Crystal, Case, Method, Remark, Rising-edge energy at 0.25 Mb in the O K-edge absorption spectrum [eV], Intensity-weighted mean energy of the O K-edge absorption (528–548 eV) [eV], Position of the 1st of 3 absorption peaks at the O K edge [eV], O K-edge NEXAFS peak energy (2nd peak out of 3) [eV], Energy position of peak 3 of 3 in the O K-edge absorption spectrum [eV]
amorphous InGaZnO₄ cooled from the melt at 270 K/ps, "O atom (neighbours Ga at 1.83 Å (which has 4 O), Zn at 2.07 Å (4 O), Zn at 2.07 Å (3 O), In at 2.14 Å (6 O); 3.06 Å from the defect) at an O vacancy (charge +2; the missing O was bonded to 1 In, 1 Ga and 1 Zn; nearest metals Zn at 2.1 Å, In at 2.5 Å, Ga at 3.0 Å, Ga at 3.1 Å and Ga at 3.5 Å), spectrum broadened by 1 eV, photon energies calibrated using the experimental ZnO peak", r2SCAN with half a core hole, such values missed their lab check; a learned potential made the glass, 532.33, 539.06, 534.9, 538.1, 540.7